Computed values

PBEsol on HSE06 geometries gives Ru on Si's site in 4H-SiC (space group P63mc) (4H polytype, charge +1, spin 1/2, on the hexagonal site of Si, about C1 symmetry, nucleus: Si with 4 C at 1.87 to 1.90 Å, 3.11 Å from the atom with the most spin) (remark: sensitive to the k-mesh; rough, as it's sensitive to the k-mesh; the isotropic part lacks core polarization) a Fermi-contact hyperfine coupling a for silicon-29 of -21.1 MHz and a ²⁹Si dipolar hyperfine coupling T (A∥ = a_iso + 2T) of -2.98 MHz.
DD-PBE0 on HSE06 geometries predicts that the Bi_Si–S_Si complex in diamond cubic silicon (charge 0, spin 1/2, about Cs symmetry, nucleus: Si with 1 S at 2.30 Å and 3 Si at 2.33 to 2.36 Å, 4.0 Å from the atom with the most spin) (remark: probably depends on the cell's size; the isotropic part lacks core polarization) has a Fermi-contact hyperfine coupling a for silicon-29 of -14.7 MHz and a ²⁹Si dipolar hyperfine coupling T (A∥ = a_iso + 2T) of -7.91 MHz.